{"compound": "monoclinic Ce2NbWN6", "space_group": "P21/c", "method": "DFT (r2SCAN)", "permittivity at 633 nm (ε1)": 9.6, "permittivity at 633 nm (ε2)": 16}
{"compound": "trigonal La3PdGa5O14", "space_group": "P321", "method": "DFT (r2SCAN)", "energy of formation [eV/atom]": -2.46}
{"compound": "Y2Cr2O7", "space_group": "C2/m", "method": "DFT (r2SCAN)", "Neel temperature [K]": 16, "mean field temperature [K]": 235, "Curie Weiss temperature [K]": -192}
{"compound": "tetragonal Ni2PtZn4", "space_group": "I4/mmm", "method": "DFT (r2SCAN)", "states at Fermi level with spin-orbit coupling [per eV per atom]": 0.29, "cohesive energy with spin-orbit coupling [eV/atom]": 3.17}
{"compound": "orthorhombic RbCdInF6", "space_group": "Imma", "method": "DFT (r2SCAN)", "electrons per atom (filled shells, Rb 4p)": 6.0, "band centre from the valence band top (filled shells, Rb 4p) [eV]": -8.42, "electrons per atom (filled shells, Cd 4d)": 9.9, "band centre from the valence band top (filled shells, Cd 4d) [eV]": -4.88, "electrons per atom (filled shells, In 5s)": 0.4, "band centre from the valence band top (filled shells, In 5s) [eV]": -5.03}
{"compound": "monoclinic RbAmGeS4", "space_group": "P21", "method": "r2SCAN+rVV10", "mean electron mass [m_e]": 13.00}
{"compound": "triclinic C14H13ClCuN2O6", "space_group": "P-1", "method": "r2SCAN+rVV10", "mean Bader basin volume (N) [Å³]": 12.3, "mean Bader basin volume (H) [Å³]": 4.9, "mean Bader basin volume (Cu) [Å³]": 11.5, "mean Bader basin volume (C) [Å³]": 8.8, "mean Bader basin volume (O) [Å³]": 16.1, "mean Bader basin volume (Cl) [Å³]": 32.3}
{"compound": "CoGeOSe", "space_group": "Pca21", "method": "DFT (r2SCAN)", "mean Bader charge (Co) [e]": 0.94, "mean Bader charge (Ge) [e]": 1.17, "mean Bader charge (O) [e]": -1.29, "mean Bader charge (Se) [e]": -0.82}
{"compound": "tetragonal Y5AsTe4", "space_group": "I4/mmm", "method": "r2SCAN+rVV10", "resistivity times mean free path along worst axis [×10⁻¹⁶ Ω m²]": 97.6}
{"compound": "Sc6RhAu5", "space_group": "Cmmm", "method": "DFT (r2SCAN)", "states at Fermi level with spin-orbit coupling [per eV per atom]": 0.56}
{"compound": "C19H17N", "space_group": "P21", "method": "r2SCAN+rVV10", "energy of formation [eV/atom]": 0.00}
{"compound": "tetragonal LaRh2IrB", "space_group": "P4/mmm", "system": "193Ir Mössbauer spectrum", "method": "DFT (r2SCAN)", "isomer shift against Ir metal (Ir) [mm/s]": 0.10}
{"compound": "tetragonal Mg2Ir2Al", "space_group": "P4/mbm", "method": "DFT (r2SCAN)", "energy of formation [eV/atom]": -0.59}
{"compound": "Rb3Ag2CaBr9", "space_group": "P-3m1", "method": "r2SCAN+rVV10", "width of hyperbolic range [eV]": 0.00, "mean interband ε2 from 800 to 2500 nm": 7.6}
{"compound": "monoclinic Ca2LaPtO6", "space_group": "P21/c", "method": "DFT (r2SCAN)", "magnetisation [T]": 0.085, "spin polarisation at Fermi level [%]": -99}
{"compound": "monoclinic Sr4NiRh2C5", "space_group": "C2/m", "method": "DFT (r2SCAN)", "bulk modulus [GPa]": 74}
{"compound": "Heusler Ru2MnGa", "method": "DFT (r2SCAN)", "states at the Fermi level [per eV per atom]": 0.43}
{"compound": "monoclinic W2PdPt8", "space_group": "C2/m", "method": "DFT (r2SCAN)", "mean interband ε2 from 800 to 2500 nm": 76}
{"compound": "monoclinic C4H8BNaO4", "space_group": "C2/c", "method": "r2SCAN+rVV10", "mean electron mass [m_e]": 1.50}
{"compound": "tetragonal LiRaPo2", "space_group": "P4/nmm", "method": "r2SCAN+rVV10", "reflectance (450 nm) [%]": 20, "reflectance (550 nm) [%]": 11, "reflectance (633 nm) [%]": 28, "reflectance (650 nm) [%]": 37}
{"compound": "GaRhCl6", "space_group": "C2", "method": "r2SCAN+rVV10", "hole density of states mass [m_e]": 4.3, "effective density of valence states at 300 K [per cm³]": 2.2e+20, "distance to the next valence band [eV]": 0.12}
{"compound": "monoclinic CaBiCrO5", "space_group": "P21/c", "method": "r2SCAN+U shifted to the HSE06 gap", "theoretical onset above band gap [eV]": 0.07, "onset of direct absorption at 10 per μm [eV]": 2.37, "direct absorption at 589 nm [per μm]": 0.00, "efficiency of an ideal solar cell 0.5 μm thick by direct absorption [%]": 9.7}
{"compound": "rhombohedral Y2MgCoO6", "space_group": "R-3", "method": "r2SCAN+U", "hole mass (in the ab plane) [m_e]": 3.8, "hole mass (along c) [m_e]": 0.66}
{"compound": "K2ZnMnCl6", "space_group": "R-3", "method": "hybrid DFT (HSE06)", "theoretical band gap [eV]": 3.80}